Computed values

Within RPBE//rev-vdW-DF2, the reaction CH3CC* → CH2CC* + H* on Sc/Si-terminated ScSi(010) (axes c < a < b) (remark: not checked against measurements) is found to have a ΔrE for separately adsorbed species of -0.04 eV. Within rev-vdW-DF2, MoOBr3 adsorbed on Si-terminated Mo3Si(110) (remark: this method missed its lab check; some starts fell apart, so it may be short-lived) is found to have a chemisorption or physisorption energy (negative if bound) of -3.60 eV and a formation energy w.r.t. Mo(s) + HBr(g) + H2O(g) + H2(g) of -4.29 eV. Within HSE06 on r²SCAN geometries, a Zn atom (bonded to 4 O; to 5 O without the defect; 2.96 Å from the defect) at an O vacancy (charge +2; the missing O was bonded to 1 In, 1 Ga and 2 Zn; nearest metals Zn at 2.2 Å, In at 2.5 Å, Ga at 2.7 Å, Zn at 3.0 Å and In at 3.5 Å) in amorphous InGaZnO4 generated with a cooling rate of 3 K/ps (remark: such values missed their lab check; a learned potential made the glass; includes a lasting rearrangement of the glass) is found to have a ⁶⁷Zn quadrupolar coupling constant C_Q of 25.3 MHz. Within ωB97X-D3(BJ), gaseous CoF2(NH2)⁻ (quartet, anion of: amidodifluorocobalt) (remark: a structure keeps a stray imaginary mode) is found to have a Hirshfeld charge on Co of 0.27 e, a Hirshfeld charge per F atom of -0.45 e, a net Hirshfeld charge on the amido (NH2) group of -0.36 e, an unpaired spin population on cobalt from Hirshfeld analysis of 2.68, a Hirshfeld spin population on each F atom of 0.09 and a Hirshfeld-integrated spin density on the amide (NH2) ligand of 0.13. A strontium-for-hafnium substitution in monoclinic hafnia (net magnetization 2 μB (q = +2), 1 μB (q = +1), metastable geometry for q = +1) was studied in HSE06 (remark: the host also self-traps holes; such barriers missed their lab check, and real ones can be far lower), where its classical hole trapping barrier from configuration-coordinate potential energy curves, defect charge +1 before capture equals 0.12 eV. Within CCSD(T)//ωB97X-D3(BJ), the electron-impact fragmentation of In(OH)2 gas into the positive ion In(OH)⁺ and the negative ion OH⁻ (remark: not checked against measurements) is found to have a thermodynamic energy threshold E_thr at 0 K of 9.09 eV. 2H-WSe2 (P63/mmc) with As on 1.56% of the Se sites (5.0×10²⁰ cm⁻³) (bulk layered crystal, periodic array of neutral dopants, at the undoped r2SCAN+rVV10 lattice, no spin-orbit coupling) was studied in r²SCAN on r²SCAN+rVV10 geometries (remark: not checked against measurements; the sampled k-points may miss some valleys), where its penetration of the Fermi level into the valence band equals 0.227 eV and its conduction band edge energy measured from the Fermi level equals 1.327 eV. Within r²SCAN-D4//ωB97X-D3(BJ), RuO2Br⁻ formation by electron attachment to gas-phase RuO2Br2 with loss of a neutral bromine atom (remark: not checked against measurements) is found to have a thermodynamic energy threshold E_thr at 0 K of -0.88 eV. Within r2SCAN, a substitutional nitrogen impurity (N_O) in amorphous In-Ga-Zn-O of composition In:Ga:Zn = 1:2:1 (O site, bond lengths before defect formation: 1.84 Å to Ga, 1.92 Å to Zn, 2.10 Å to In, εF at CBM, vs. ½N2 and ½O2) (remark: a learned potential made the glass; not checked against measurements, and a related check on crystals missed; a single hole may be bound too weakly; one site in one model) is found to have a formation energy of the defect in the 0 charge state of 4.38 eV. Within r²SCAN+rVV10//rev-vdW-DF2, the reaction CCHO* → CCO* + H* on Ir(211) (remark: not checked against measurements) is found to have a ΔrE for separately adsorbed species of -0.25 eV. Co(tmeda)Cl2 adsorbed on Si-terminated CoSi2(111) (tmeda: tetramethylethylenediamine) was studied in optB88-vdW//rev-vdW-DF2 (remark: the same calculation in rev-vdW-DF2 missed its lab check; some starts fell apart, so it may be short-lived), where its chemisorption or physisorption energy (negative if bound) equals -2.01 eV and its E_f [Co(s)/CH4(g)/NH3(g)/HCl(g)/H2(g) references] equals 2.82 eV. The reaction Zn (adatom) + Ga (top layer) → Zn (top layer) + Ga (adatom) (an adatom's exchange into the top layer) on clean GaP(110) surface (1.25 nm² slab cell) was studied in transition-state theory on ωB97M-V//r²SCAN+rVV10 (remark: not checked against measurements), where its log10 of the rate coefficient for crossing the barrier, in s⁻¹, at 400 °C equals 2.9, its log10 of the rate coefficient for crossing the barrier, in s⁻¹, at 550 °C equals 4.7 and its log10 of the rate coefficient for crossing the barrier, in s⁻¹, at 700 °C equals 6.0. Within r²SCAN+rVV10, a cluster of 6 molybdenum atoms on a silanized, (101)-oriented α-cristobalite SiO2 substrate with 2.4 trimethylsilyloxy and 2.4 OH groups per square nanometre (minimum-energy piled-up or vertical arrangement) (remark: may include a change of the surface itself; an atom lies within the surface) is found to have a shortest intracluster Mo–Mo distance of 2.16 Å, a nearest-neighbor distance to a surface H atom of 2.07 Å, a sum of the Bader charges of the cluster atoms of 0.41 e, a net Hirshfeld spin moment of the cluster of 0.0 Bohr magnetons and a binding energy of the cluster to the surface, relative to the free cluster in the same frozen geometry (positive if bound) of 2.53 eV. the aqueous cleavage of the Si-O bond of Si(CH(CH3)2)(OH)2-OSiH3 (a cluster model of a low-k film or a silane's monolayer) by HF (associative pathway, 3 additional explicit waters, etchant concentration 1 mol/L) was studied in ωB97M-V/SMD//B3LYP-D4 (remark: this method missed its lab check), where its electronic energy of the post-reaction complex with respect to the separated reactants equals -48.0 kJ mol⁻¹. amorphous In-Ga-Mg oxide (In:Ga:Mg = 1:1:1) was studied in r2SCAN (remark: a learned potential made the glass; not checked against measurements), where its average In-O bond length equals 2.179 Å, its average Ga-O bond length equals 1.889 Å, its average Mg-O bond length equals 2.083 Å, its mean first-shell coordination number of In equals 5.41, its mean first-shell coordination number of Ga equals 4.33 and its mean first-shell coordination number of Mg equals 4.97. Within harmonic transition-state theory on r²SCAN+rVV10//rev-vdW-DF2, BN(C(CH3)(NCH3))(CH3)_ad → Me-amd_ad + B_ad at the rhodium (111) surface (Me-amd: N,N'-dimethylacetamidinate) (remark: the same calculation in rev-vdW-DF2 missed its lab check on barriers; the slab's lower magnetic state isn't used) is found to have a base-10 logarithm of the forward reaction rate constant in s⁻¹ at 200 °C of -1.5, a base-10 logarithm of the forward reaction rate constant in s⁻¹ at 300 °C of 1.0, a base-10 logarithm of the forward reaction rate constant in s⁻¹ at 400 °C of 2.7 and a base-10 logarithm of the per-site reverse rate constant in s⁻¹ at 300 °C and unit coverages of 8.2.